DFT results

Q: What does LDA give for In3AlP3As in R3m?
A: The E_f is -0.29 eV atom⁻¹.

Q: What does MACE-MPA-0+D3(BJ) (machine-learned potential) give for Al2BP3 in I-4m2 (+6.75% shear strain between [110] and [001])?
A: The ΔE vs. the undeformed cell is 14.16 meV per atom and the τ_shear is 3.955 GPa.

Q: What does HSE06 give for Ag1 As3 Ti2 in P4̄m2?
A: The average volume per atom is 17.1 A^3/atom.

Q: What does HSE06 give for Al2 Nb1 Pt1 in P4/mmm (uniaxial strain ε = +0.75% along [001])?
A: The lowest ω_opt(Γ) (< 0 if imaginary) is 92.67 cm-1.